First-principles data

- orthorhombic magnesium vanadium oxide MgVO3 (No. 63): r2SCAN+U rigidity modulus 37 GPa, E 100 GPa
- orthorhombic AgCd2GaTe2S2 (No. 42): r2SCAN+rVV10 rigidity modulus 15 GPa, E 41 GPa
- monoclinic sodium zinc tin arsenide Na2Zn3SnAs4 (No. 8): r2SCAN meta-GGA rigidity modulus 25 GPa, E 63 GPa
- triclinic HfGe15Te8Se8 (No. 1): r2SCAN meta-GGA rigidity modulus 15 GPa, E 37 GPa
- tetragonal intermetallic BaRh2Sn2 (No. 139): DFT (PBEsol) rigidity modulus 36 GPa, E 93 GPa
- monoclinic mercury zinc oxide HgZnO2 (No. 15): r2SCAN meta-GGA rigidity modulus 18 GPa, E 49 GPa
- orthorhombic strontium rhodium boride SrRh2B2 (No. 70): r2SCAN meta-GGA rigidity modulus 63 GPa, E 166 GPa
- melilite-type Ba2CuGe2O7: r2SCAN meta-GGA rigidity modulus 35 GPa, E 91 GPa
- monoclinic nickel palladium silicide Ni3PdSi4 (No. 11): r2SCAN meta-GGA rigidity modulus 80 GPa, E 208 GPa
- orthorhombic vanadium tungsten oxide VWO4 (No. 60): r2SCAN meta-GGA rigidity modulus 116 GPa, E 300 GPa
- LaPd2As2 (I4/mmm): r2SCAN meta-GGA rigidity modulus 41 GPa, E 109 GPa
- triclinic La16CdNi7Ir8O48 (No. 2): r2SCAN+U rigidity modulus 51 GPa, E 139 GPa